Calculated properties

According to GAM, Ga6ZrMg [C2/m, no. 12] (atomic ordering with C2/m symmetry) has a calculated E_gap of 0.00 eV.
At the DSH level, PbSiO4 [F-43m, no. 216] shows a calculated E_gap of 5.94 eV.
According to rVV10, C2H4O2SSe [Pc] (-3% uniaxial strain along [010], other dimensions held) has a calculated E_gap of 2.73 eV.
At the DFT-r2SCAN level, Au15AgSn4 [P4/mmm] shows a calculated E_gap of 0.00 eV.
According to DFT-HSE06, Zn2CuP2O8 [P-1, no. 2] (under biaxial strain of -3.6% in the (100) plane, other dimensions fixed) has a calculated E_gap of 3.92 eV.
According to r2SCAN+rVV10, GeCl2F3I [Cmce, no. 64] has a calculated E_gap of 2.26 eV.
According to DFT-r2SCAN, Sr4N2FBr [R-3m, no. 166] has a calculated E_gap of 2.05 eV.
According to DFT-HSE06, ZrGeO4 [P4/nbm, no. 125] (+1% (001) biaxial strain) has a calculated E_gap of 5.32 eV.
According to PBE0, GaAlHgSe2Te2 [C2, no. 5] has a calculated E_gap of 2.43 eV.
According to DFT-HSE06, Al6As5Sb [Pm] has a calculated E_gap of 1.56 eV.
At the DFT-HSE06 level, Pd2GdSi2 [I4/mmm, no. 139] (-4.5% [001] uniaxial strain, lateral dimensions fixed) shows a calculated E_gap of 0.00 eV.
According to PBEsol+DMFT, Co2S [Cmcm] (+4.5% shear strain between [001] and [100]) has a calculated E_gap of 0.00 eV.